According to PBE, Si2HfMo2N5 (R3m, #160) has a density of states within about 0.2 eV of the Fermi energy of 0.339 states/eV per atom.
At the LDA level, Bi2RuAlO6 (I4/m) shows an enthalpy of formation of -1.82 eV atom⁻¹.